First-principles data

With HSE06+D3, we obtain for a nanosheet of boron monoselenide (bilayer, one layer rotated by 180°, Se at the hollow site) a calculated smallest direct gap of 4.010 eV and an interlayer binding energy of the bilayer of 0.211 J/m2.
With HSE06+D3, we obtain for a nanosheet of nickel dioxide (parallel-stacked bilayer, O on top of Ni) a calculated smallest direct gap of 3.035 eV and an interlayer binding energy of the bilayer of 0.254 J/m2.
With N12-SX, we obtain for a nanosheet of scandium(III) selenide (parallel-stacked bilayer, Se on top of Sc) a calculated smallest direct gap of 2.865 eV.
With HSE06+D3, we obtain for a nanosheet of Po3Bi2 (bilayer, 0° twist, Po atop Po) a calculated smallest direct gap of 0.751 eV and an interlayer binding energy of the bilayer of 0.194 J/m2.